First-principles data

According to MACE-MPA-0 (machine-learned potential), Pb2CdZnSe4 in Pmmm has a lowest optical phonon frequency at Γ (imaginary shown as negative) of -96.22 1/cm.
At the PET-OMAD-S (machine-learned potential) level, BaC2 in C2/m shows a lowest optical phonon frequency at Γ (imaginary shown as negative) of 173.3 1/cm.
At the MACE-MPA-0 (machine-learned potential) level, Hf3Pd4Si4 in Immm shows a lowest optical phonon frequency at Γ (imaginary shown as negative) of 70.38 1/cm.
At the PET-MAD-S 1.6 (machine-learned potential) level, Nb3Ru4Sn in R-3m shows a lowest optical phonon frequency at Γ (imaginary shown as negative) of 89.01 1/cm.
At the MACE-MPA-0 (machine-learned potential) level, ScMn3Cu12 in P4/mmm (remark: not the ground state) shows a lowest optical phonon frequency at Γ (imaginary shown as negative) of 58.97 1/cm.
At the optB88-vdW level, CdAlBr5 in Immm shows a lowest optical phonon frequency at Γ (imaginary shown as negative) of -57.29 1/cm.
According to SevenNet-0 (machine-learned potential), BaCu2GaS4 in I-42m has a lowest optical phonon frequency at Γ (imaginary shown as negative) of 53.04 1/cm.
According to HSE, MgTaRu2 in P4/mmm has a lowest optical phonon frequency at Γ (imaginary shown as negative) of 111.9 1/cm.
At the optPBE-vdW level, CoCuBi in F-43m shows a lowest optical phonon frequency at Γ (imaginary shown as negative) of 119.0 1/cm.
At the PET-MAD-S 1.6 (machine-learned potential) level, ScAuSn in P63/mmc shows a lowest optical phonon frequency at Γ (imaginary shown as negative) of -33.56 1/cm.
According to PET-OMat-S (machine-learned potential), BaAgSi6 in P4/mmm has a lowest optical phonon frequency at Γ (imaginary shown as negative) of 66.12 1/cm.
At the MACE-MPA-0 (machine-learned potential) level, Nb2VCr2N5 in R3m shows a lowest optical phonon frequency at Γ (imaginary shown as negative) of 55.88 1/cm.
According to HSE, ThBi in P63/mmc has a lowest optical phonon frequency at Γ (imaginary shown as negative) of 82.13 1/cm.
At the GGA-PBEsol level, TiCo4Pt in F-43m shows a lowest optical phonon frequency at Γ (imaginary shown as negative) of 85.41 1/cm.
According to PET-OMat-S (machine-learned potential), CaCuAl4Ge2 in R-3m has a lowest optical phonon frequency at Γ (imaginary shown as negative) of 71.05 1/cm.
At the HISS level, TiVSi in P4/nmm shows a lowest optical phonon frequency at Γ (imaginary shown as negative) of 177.4 1/cm.
According to PET-OMat-S (machine-learned potential), Pb4PtS2Se3 in R3m has a lowest optical phonon frequency at Γ (imaginary shown as negative) of 19.23 1/cm.
At the r²SCAN level, Zn2SnSe4 in I-42m shows a lowest optical phonon frequency at Γ (imaginary shown as negative) of 73.49 1/cm.
At the GGA-PBEsol level, Zn3HgSSe3 in Pm shows a lowest optical phonon frequency at Γ (imaginary shown as negative) of 24.45 1/cm, a threshold energy for strong absorption (10 per micrometer) of 2.303 eV, an optical reflectance for 589 nm light of 26.80 %, an optical constant n at 589 nm of 3.095, an extinction coefficient k at 589 nm of 0.379 and an optical constant n at 193 nm of 2.150.
At the GGA-PBEsol level, Ag2CuIn in P4/mmm shows a lowest optical phonon frequency at Γ (imaginary shown as negative) of 82.09 1/cm, an optical reflectance for 589 nm light of 78.55 %, an optical constant n at 589 nm of 1.051, an extinction coefficient k at 589 nm of 3.923, an optical constant n at 193 nm of 1.080 and an extinction coefficient k at 193 nm of 1.525.
According to GGA-PBEsol, Tl2SnI6 in Fm-3m has a lowest optical phonon frequency at Γ (imaginary shown as negative) of -37.27 1/cm.
At the PET-OMat-S (machine-learned potential) level, La3Ag3Si2Ge in P-62m shows a lowest optical phonon frequency at Γ (imaginary shown as negative) of 74.76 1/cm.
At the MACE-MPA-0 (machine-learned potential) level, Ba3Co in Cmmm shows a lowest optical phonon frequency at Γ (imaginary shown as negative) of 39.35 1/cm.
At the GGA-PBEsol level, MoRuAl in P-6m2 shows a lowest optical phonon frequency at Γ (imaginary shown as negative) of -88.88 1/cm.